First-principles data

Formula  Symmetry  Case  Theory  Remark  Result
Sr2Ag4Zn3In  P-4m2  -  r2SCAN  -  density of states within about 0.4 eV of the Fermi level 0.449 states/eV per atom
ZrV4W  F-43m  neutral antisite Zr on the W sublattice, vs. pure elements, 24 atoms/cell  revTPSS  doubtful: it includes the strain energy of another functional's geometry  formation energy 0.24 eV
CsTiSeS2  P-1  -  HSE06  -  calculated band gap 1.73 eV
CrSnO2  R-3m  neutral Cr vacancy, 28-atom cell, from the pure elements  HSE06  doubtful: it includes the strain energy of another functional's geometry  formation energy 6.38 eV
Mg4Cu5Zn  P4/mmm  (110) surface, 8.7 Å film  PBEsol  -  surface energy 1.09 J/m²
La5AgZn4  P4/mmm  (110) slab, slab thickness = 7.9 Å  HSE06  doubtful: it includes the strain energy of another functional's geometry  surface energy 0.82 J/m²
ScRh2Si  I4/mmm  (100) surface, 4.1 Å film  r2SCAN  -  work function 3.73 eV
Hf2TiV2S10  P-3m1  neutral antisite Ti on the vanadium sublattice, simulation box of 45 atoms  r2SCAN+rVV10  -  mean outward shift of the defect site's first shell of neighbours 0.032 Å; largest shift of a host atom 0.123 Å
Pt3Al  I4/mcm  Ga substituting for Al, 1 in 8  HSE06  -  substitution energy 0.99 eV
MgZn6O7  Cm  neutral Zn vacancy (site 4 of 6), simulation box of 28 atoms  r2SCAN  -  mean outward shift of the defect site's first shell of neighbours 0.204 Å; largest shift of a host atom 0.227 Å
ThAu2Si2  I4/mmm  -  PBEsol  -  formation energy -0.63 eV per atom
ordered Mg0.25Hg0.5Zn0.25S  R3m  -  SevenNet-l3i5 (machine-learned potential)  -  volume 24.3 Å³ per atom